First-principles data

Calculations on BaCaCuGe in R3m with PET-OMat-S (machine-learned potential) yield an elastic constant C11 of 55.57 GPa, an elastic constant C12 of 5.04 GPa, an elastic constant C13 of 9.15 GPa, an elastic constant C33 of 28.33 GPa and an elastic constant C44 of -16.59 GPa.
With GGA-PBEsol, we obtain for potassium tetrafluorogallate in P4/mmm (remark: doubtful: the cell is unstable against strain in DFT) an elastic constant C11 of 187.5 GPa, an elastic constant C12 of 10.61 GPa, an elastic constant C13 of 18.96 GPa, an elastic constant C33 of 95.21 GPa and an elastic constant C44 of -13.90 GPa.
Calculations on RaCaPd$_{2}$O$_{6}$ in P3m1 with HSE06 (remark: doubtful: the cell is unstable against strain in DFT) yield an elastic constant C11 of 97.90 GPa, an elastic constant C12 of 23.54 GPa, an elastic constant C13 of 14.86 GPa, an elastic constant C33 of 228.5 GPa and an elastic constant C44 of -24.08 GPa.
With GGA-PBEsol, we obtain for BaLaRuO4 in I4mm (remark: doubtful: the cell is unstable against strain in DFT) an elastic constant C11 of 119.4 GPa, an elastic constant C12 of 263.0 GPa, an elastic constant C13 of 88.80 GPa, an elastic constant C33 of 288.6 GPa and an elastic constant C44 of 54.88 GPa.
Calculations on AgSnBi in F-43m with PET-OMAD-S (machine-learned potential) yield an elastic constant C11 of 71.41 GPa, an elastic constant C12 of 48.21 GPa and an elastic constant C44 of -4.74 GPa.
Calculations on LaRu$_{2}$Al$_{2}$ in I4/mmm with GGA-PBEsol (remark: doubtful: the cell is unstable against strain in DFT) yield an elastic constant C11 of 130.2 GPa, an elastic constant C12 of 151.0 GPa, an elastic constant C13 of 64.04 GPa, an elastic constant C33 of 167.7 GPa and an elastic constant C44 of 9.97 GPa.
Calculations on IrAgCuGa in F-43m with PET-OMAD-S (machine-learned potential) yield an elastic constant C11 of 178.9 GPa, an elastic constant C12 of 180.8 GPa and an elastic constant C44 of 97.13 GPa.
Calculations on Pd$_{2}$Ni$_{3}$In$_{3}$ in P$\bar{6}$2m with GGA-PBEsol (remark: doubtful: the cell is unstable against strain in DFT) yield an elastic constant C11 of 112.5 GPa, an elastic constant C12 of 193.3 GPa, an elastic constant C13 of 119.9 GPa, an elastic constant C33 of 148.2 GPa and an elastic constant C44 of 59.68 GPa.